Calculated properties

free-standing (001) slab of polar orthorhombic (Pca21) ZrO2 with 6 cation layers, polarization along c, 1 NH2⁻ adsorbed on the positive surface and 1 H⁺ on the negative surface per 27 Å² cell; r2SCAN on r2SCAN+rVV10 geometries (remark: not checked against measurements; rough, as the bare film leaves this phase); energy change from the bare film (per pair of charges put on the faces, taking up NH3, negative if favorable): -0.614 eV